First-principles data

Formula & Space group & System & Theory & Remark & Result & expt. \\
\hline
AlInCaCl₆ & P312 & - & r²SCAN+rVV10 & - & formation energy -1.94 eV/atom & - \\
CdO & P63/m & - & DFT-r2SCAN & - & density 5.423 g cm⁻³; average nearest-neighbor distance 2.124 Å; unit cell dimension a 8.585 Å; unit-cell parameter c 3.697 Å; ⟨d⟩ from the Cd site to its 4 NNs 2.200 Å & CdO (cubic, Fm-3m): density = 8150 kg/m³ (298 K) \\
CuHf2P3 & P-4m2 & - & DFT-r2SCAN & - & mean atomic volume 16.4 Å³ per atom & - \\
RhYC₂ & Amm2 & uniaxial strain ∥ [010]: +1% & DFT-PBEsol & doubtful & Fermi velocity averaged over the Fermi surface 3.556 10⁵ m/s & - \\
ZnCd₂Se₃ & I4̄m2 & - & Stillinger-Weber (force field) & - & mean atomic volume 25.9 Å³ per atom & - \\
RuRb₄O₄ & C2/m & +3.38% [100]/[010] shear strain & DFT-HSE06 & - & average nearest-neighbor distance 2.287 Å; minimum first-shell distance around Ru 1.879 Å; maximum distance from Ru to its first-shell neighbors 1.882 Å & - \\
2H-MoTe₂ & - & uniaxial strain ∥ [11̄00]: -0.5% & rVV10 & - & calculated band gap E_g 0.69 eV & MoTe2 (P63/mmc): band gap = 1.04 eV (unstrained, layered flake in photodetector) \\
Ti₂As & P4/nmm & - & optB86b-vdW & - & mean atomic volume 15.8 Å³ per atom & - \\
Al₂W & Cmcm & P = 6 GPa & optB88-vdW & without LO-TO splitting & highest Γ-point phonon frequency 421 cm^-1 & - \\
KHS & P2₁/m & +1.2% (001) biaxial strain & BEEF-vdW & - & mean atomic volume 25.3 Å³ per atom & - \\
TiRuIrIn & F-43m & - & r²SCAN+rVV10 & - & formation energy -0.65 eV/atom & - \\
CuTi₂B₂ & Cmmm & - & HSE12s & - & calculated band gap E_g 0.00 eV & - \\